| Compound | Space group | System | Method | Remark | Formation energy [eV per atom] |
|---|---|---|---|---|---|
| Hf2N | P4_2/mnm | - | PET-MAD-S 1.6 (machine-learned potential) | - | -1.4 |
| BaZnO2 | P3_121 | - | GGA-PBEsol | - | -2.1 |
| Sc3ZrPd2 | P4/mmm | - | HSE06 | - | -0.7 |
| Ba3Sr3Zn2CdIn3 | Imm2 | - | PET-OMAD-S (machine-learned potential) | - | -0.3 |
| ordered Cd0.4Hg0.2Zn0.4Te | R3m | R3m order with 10% unlike pairs | SG4 | doubtful: it includes the strain energy of another functional's geometry | -0.3 |
| Cd3Hg2Se4Te | Imm2 | - | TM | - | -0.3 |
| ordered PbHf0.5Ti0.5O3 | Fm-3m | - | rSCAN | doubtful: it includes the strain energy of another functional's geometry | -2.7 |
| RuPtAl2 | Fmm2 | - | r²SCAN | - | -1.0 |
| InSb2Al2P5 | C2221 | - | GGA-PBEsol | - | 0.0 |
| CsCuSe | P6_3/mmc | - | BEEF-vdW | - | -0.7 |
| K2CuAuBr6 | I4/mmm | - | PET-MAD-S 1.6 (machine-learned potential) | - | -1.1 |
| ScMnIr4 | F-43m | - | r²SCAN | not the ground state | -0.4 |
| Au4Hg3 | Immm | - | r2SCAN+SOC | doubtful: it includes the strain energy of another functional's geometry | 0.1 |
| Al4MnPd5 | P4/mmm | - | r²SCAN | not the ground state | -0.8 |
| Ni6In2SnSb | P-6m2 | - | r²SCAN | - | -0.1 |
| Tl2CuAuI6 | I4/mmm | - | vdW-DF-C09 | - | -0.6 |